First-principles data

the YInO3/PbTiO3 heterojunction, coherently strained to (001)-oriented PbTiO3 was studied in a dielectric-dependent hybrid + spin-orbit coupling, where its hole barrier from the first layer into the second equals -0.933 eV, its calculated first layer's gap equals 4.890 eV and its calculated second layer's gap equals 2.467 eV.
Al0.0625Ga0.9375P0.5Sb0.5/Ge on GaAs(110) was studied in HSE06 + spin-orbit coupling, where its hole barrier from the first layer into the second equals -0.242 eV, its calculated first layer's gap equals 1.064 eV and its calculated second layer's gap equals 0.711 eV.
AlAs0.5P0.5/Hg0.1875Mg0.8125S0.75Se0.25 on Ge(110) was studied in HSE06 + spin-orbit coupling, where its hole barrier from the first layer into the second equals 1.255 eV, its calculated first layer's gap equals 2.000 eV and its calculated second layer's gap equals 2.879 eV.
Within HSE06 + spin-orbit coupling, the Cd0.25Zn0.75O/Mg0.1875Zn0.8125O heterojunction, coherently strained to (0001)-oriented ZnO (remark: this method failed a lab check: barrier for holes) is found to have a hole barrier from the first layer into the second of 0.204 eV.
the β-Al0.5In0.25Ga1.25O3/β-AlGaO3 heterojunction, coherently strained to (−201)-oriented β-Ga2O3 was studied in a dielectric-dependent hybrid + spin-orbit coupling (remark: this method failed a lab check: barrier for holes), where its hole barrier from the first layer into the second equals 0.349 eV.
Within a dielectric-dependent hybrid + spin-orbit coupling, the β-Ga2O3/β-Al1.25Ga0.75O3 heterojunction, coherently strained to (−201)-oriented β-Al0.25Ga1.75O3 (remark: this method failed a lab check: barrier for holes) is found to have a hole barrier from the first layer into the second of 0.270 eV.
Within a dielectric-dependent hybrid + spin-orbit coupling, the β-Al0.75In0.5Ga0.75O3/β-AlGaO3 heterojunction, coherently strained to (−201)-oriented β-Ga2O3 (remark: this method failed a lab check: barrier for holes) is found to have a hole barrier from the first layer into the second of 0.474 eV.
Within a dielectric-dependent hybrid + spin-orbit coupling, LaSc0.25In0.75O3/BaSn0.5Ge0.5O3 on LaSc0.25In0.75O3(001) is found to have a hole barrier from the first layer into the second of 0.198 eV, a calculated first layer's gap of 5.433 eV and a calculated second layer's gap of 1.608 eV.
the Al0.125Ga0.875N/Al0.375Ga0.625N heterojunction, coherently strained to (0001)-oriented GaN was studied in HSE06 + spin-orbit coupling (remark: this method failed a lab check: barrier for holes), where its hole barrier from the first layer into the second equals 0.130 eV.
Within HSE06 + spin-orbit coupling, the Ge/Zn0.9375Cd0.0625Se heterojunction, coherently strained to (110)-oriented Al0.1875Ga0.8125As is found to have a hole barrier from the first layer into the second of 1.509 eV, a calculated first layer's gap of 0.706 eV and a calculated second layer's gap of 2.234 eV.
Within HSE06 + spin-orbit coupling, AlAs/In0.8125Al0.1875P on GaAs(110) is found to have a hole barrier from the first layer into the second of -0.142 eV and a calculated first layer's gap of 1.969 eV.
Within a dielectric-dependent hybrid + spin-orbit coupling, the Sr0.5Pb0.5TiO3/CaZr0.5Ti0.5O3 heterojunction, coherently strained to (001)-oriented K0.5Na0.5TaO3 is found to have a hole barrier from the first layer into the second of 1.265 eV, a calculated first layer's gap of 2.579 eV and a calculated second layer's gap of 4.818 eV.
the Ba0.5Sr0.5TiO3/PbSn0.25Ti0.75O3 heterojunction, coherently strained to (001)-oriented PbSn0.25Ti0.75O3 was studied in a dielectric-dependent hybrid + spin-orbit coupling, where its hole barrier from the first layer into the second equals -0.612 eV, its calculated first layer's gap equals 3.261 eV and its calculated second layer's gap equals 2.601 eV.
Within a dielectric-dependent hybrid + spin-orbit coupling, the YInO3/YGaO3 heterojunction, coherently strained to (001)-oriented SrTiO3 is found to have a hole barrier from the first layer into the second of 0.426 eV, a calculated first layer's gap of 4.898 eV and a calculated second layer's gap of 5.972 eV.
the Al0.5Ga0.5N/In0.0625Al0.8125Ga0.125N heterojunction, coherently strained to (0001)-oriented AlN was studied in HSE06 + spin-orbit coupling (remark: this method failed a lab check: barrier for holes), where its hole barrier from the first layer into the second equals 0.203 eV.
the NaTaO3/La0.5Bi0.5Al0.25Sc0.75O3 heterojunction, coherently strained to (001)-oriented SrTiO3 was studied in a dielectric-dependent hybrid + spin-orbit coupling, where its hole barrier from the first layer into the second equals -1.030 eV, its calculated first layer's gap equals 4.452 eV and its calculated second layer's gap equals 3.628 eV.
the BiAlO3/YAl0.75Ga0.25O3 heterojunction, coherently strained to (001)-oriented BiAlO3 was studied in a dielectric-dependent hybrid + spin-orbit coupling, where its hole barrier from the first layer into the second equals 1.456 eV, its calculated first layer's gap equals 2.973 eV and its calculated second layer's gap equals 7.902 eV.
Within HSE06 + spin-orbit coupling, the Mg0.1875Zn0.8125O/Mg0.375Zn0.625O heterojunction, coherently strained to (10−10)-oriented ZnO (remark: this method failed a lab check: barrier for holes) is found to have a hole barrier from the first layer into the second of 0.218 eV.
Within a dielectric-dependent hybrid + spin-orbit coupling, the β-Al0.5In0.25Ga1.25O3/β-AlIn0.25Ga0.75O3 heterojunction, coherently strained to (001)-oriented β-Ga2O3 (remark: this method failed a lab check: barrier for holes) is found to have a hole barrier from the first layer into the second of 0.199 eV.
Within a dielectric-dependent hybrid + spin-orbit coupling, the β-Al1.5In0.25Ga0.25O3/β-Al1.25Ga0.75O3 heterojunction, coherently strained to (010)-oriented β-Al1.5In0.25Ga0.25O3 (remark: this method failed a lab check: barrier for holes) is found to have a hole barrier from the first layer into the second of -0.128 eV.
Within a dielectric-dependent hybrid + spin-orbit coupling, the β-Ga2O3/β-Al0.75Ga1.25O3 heterojunction, coherently strained to (001)-oriented β-Ga2O3 (remark: this method failed a lab check: barrier for holes) is found to have a hole barrier from the first layer into the second of 0.040 eV.
LaSc0.75In0.25O3/PbHfO3 on NdScO3(001) was studied in a dielectric-dependent hybrid + spin-orbit coupling, where its hole barrier from the first layer into the second equals -0.607 eV, its calculated first layer's gap equals 6.434 eV and its calculated second layer's gap equals 3.099 eV.
Within a dielectric-dependent hybrid + spin-orbit coupling, the KTaO3/LaAl0.25Ga0.75O3 heterojunction, coherently strained to (001)-oriented SrTiO3 is found to have a hole barrier from the first layer into the second of -0.227 eV, a calculated first layer's gap of 3.854 eV and a calculated second layer's gap of 5.949 eV.
KNbO3/PbHfO3 on KNbO3(001) was studied in a dielectric-dependent hybrid + spin-orbit coupling, where its hole barrier from the first layer into the second equals -0.704 eV, its calculated first layer's gap equals 2.889 eV and its calculated second layer's gap equals 3.058 eV.